Calculated properties

With HSE06+D3, we obtain for TiZrS4 in C2/c an avg. distance from Ti to its 6 NNs of 2.428 angstrom.

With r2SCAN+D3(BJ), we obtain for ZrTiVSe6 in Cm an avg. distance from Ti to its 6 NNs of 2.552 angstrom and an avg. distance from Zr to its 6 NNs of 2.658 angstrom.

With DFT (r2SCAN), we obtain for monoclinic P4Ta3Ti in C2, no. 5 an avg. distance from Ti to its 6 NNs of 2.524 angstrom and an avg. distance from Ta to its 6 NNs of 2.531 angstrom.

With DFT (r2SCAN), we obtain for Mg2Hf3TiO10 in Cm an avg. distance from Ti to its 6 NNs of 2.006 angstrom and an avg. distance from Hf to its 6 NNs of 2.075 angstrom.

Calculations on Li4ZrTiO6 in C2 with DFT (r2SCAN) yield an avg. distance from Ti to its 6 NNs of 1.979 angstrom and an avg. distance from Zr to its 6 NNs of 2.090 angstrom.

Calculations on monoclinic HfSSe2TeTi in Pm, no. 6 with r2SCAN+D3(BJ) yield an avg. distance from Ti to its 6 NNs of 2.621 angstrom.

With DFT (r2SCAN), we obtain for monoclinic C4Hf2N4TiZr5 in C2/m, no. 12 an avg. distance from Ti to its 6 NNs of 2.226 angstrom and an avg. distance from Zr to its 6 NNs of 2.306 angstrom.

With DFT-PBEsol, we obtain for orthorhombic C8Cr2Mo4TiW in Fmm2, no. 42 an avg. distance from Ti to its 6 NNs of 2.209 angstrom.